Simulation summary

Compound  Space group  Theory  Shear modulus (Hill average) [GPa]  Young's modulus (Hill average) [GPa]  Poisson's ratio (Hill average)
Zr2S3Te  Pmn21  r2SCAN+rVV10  17.04  42.90  0.259